KSn2P3O12 (R-3) was studied in DFT (r2SCAN), where its bulk modulus of elasticity equals 57.1 GPa.